When the reaction B-N + H2O → B-OH + H-N of one molecule with one B-N bond in H-containing amorphous SiBCN (8 at.% H, simulated as Si28B24N54C8H10) (at one 1.45 Å bond picked for a low transition state, with the attacked B bonded to 3 N, and the leaving N to 1 H and 2 B at angles of 104° and 118° to the bond, with the molecule beside it, before it reacts) is calculated with r²SCAN+rVV10 (remark: the glass is a bond-switching model; other bonds change too), the Bader charge on the attacked B atom is 2.28 e, the net Bader charge on the departing N is -2.01 e, the net atomic charge of the molecule's O from Bader analysis is -1.37 e and the QTAIM charge of the transferred H atom is 0.66 e.